formula; case; theory; remark; peak cross-section of the O K-edge absorption (the only peak) [Mb]
amorphous Ga-Zn oxide (Ga:Zn = 1:1); O atom (neighbours Ga at 1.81 Å (which has 4 O), Zn at 1.90 Å (4 O), Zn at 1.99 Å (4 O)), defect-free, quenched sample 6, 1 eV broadening, energy scale calibrated to ZnO's measured peak; r2SCAN with half a core hole; "not checked against measurements; a learned potential made the glass"; 1.43